Calculated properties

crystal, case, functional, remark, result
InGaZnO₄ in a low-density amorphous state at 5.24 g/cm³, nearest metal to an H on metal at an O vacancy holding two H (charge 0), LAK on r²SCAN geometries, such values missed their lab check; a learned potential made the glass; some sites include a lasting rearrangement of the glass, "average magnitude of C_Q(⁷¹Ga) over 9 such Ga sites 17.1 MHz; smallest absolute ⁷¹Ga NQCC (C_Q) across 9 sites where that atom is Ga 12.3 MHz; ⁷¹Ga QCC magnitude (C_Q), max. of 9 sites where the metal is Ga 26.5 MHz; 1σ dispersion of the absolute quadrupole coupling constant C_Q of gallium-71 over 9 sites occupied by gallium 5.1 MHz"
amorphous indium gallium zinc oxide with an atomic ratio of In:Ga:Zn = 2:1:1, nearest metal to an H on metal at an O vacancy holding one H (charge -1; with two electrons trapped on metals), r²SCAN, such values missed their lab check; a learned potential made the glass; most sites may ionize in a larger cell; some sites aren't minima in HSE06; some sites include a lasting rearrangement of the glass; most sites are probably less stable than at charge +1, "average magnitude of C_Q(⁷¹Ga) over 10 such Ga sites 20.5 MHz; smallest absolute ⁷¹Ga NQCC (C_Q) across 10 sites where that atom is Ga 13.6 MHz; ⁷¹Ga QCC magnitude (C_Q), max. of 10 sites where the metal is Ga 27.8 MHz; 1σ dispersion of the absolute quadrupole coupling constant C_Q of gallium-71 over 10 sites occupied by gallium 5.4 MHz"
amorphous indium gallium zinc oxide with an atomic ratio of In:Ga:Zn = 3:2:1, nearest metal to an H on metal at an O vacancy holding one H (charge -1; with two electrons trapped on metals), r²SCAN, such values missed their lab check; a learned potential made the glass; most sites may ionize in a larger cell; some sites include a lasting rearrangement of the glass; most sites are probably less stable than at charge +1, "⁷¹Ga QCC magnitude (C_Q), max. of 15 sites where the metal is Ga 37.8 MHz; 1σ dispersion of the absolute quadrupole coupling constant C_Q of gallium-71 over 15 sites occupied by gallium 7.5 MHz; ⁷¹Ga mean absolute C_Q over 7 sites bonded to 3 O and 1 H 22.7 MHz; ⁷¹Ga mean absolute C_Q over 8 sites bonded to 4 O and 1 H 20.6 MHz"